First-principles data

bare Ru(0001), surface Ru atom (bonded to 9 Ru, and to N of the adsorbate; level with the adsorbate-free surface's top heavy atom) beside intact adsorbed imidazole, coverage 0.99 per nm²; RPBE ΔSCF on r2SCAN+rVV10 geometries (remark: its lab check passed, but had no case like this); core-level Ru 3d5/2 binding energy (from the Fermi level, calibrated to one measured line) 279.85 eV; core-level Ru 3d5/2 binding-energy shift (relative to the substrate's own line) -0.14 eV